TiF in #186, at 10 gigapascals | PBEsol (remark: doubtful: it includes the strain energy of another functional's geometry) | enthalpy relative to the P42/mmc phase: -133.9 meV/atom